Calculated properties

With r²SCAN, we obtain for a Fe_Ti center (site 4 of 7) in rhombohedral HfTi7C4N4 (space group R3m, No. 160) (14.3% Fe doping) a cell parameter a of 3.052 Å, a c lattice constant of 58.81 Å, an avg. dopant–NN distance (6 neighbors) of 2.081 Å and a ΔV/V (per-atom volumes) of -2.171 %.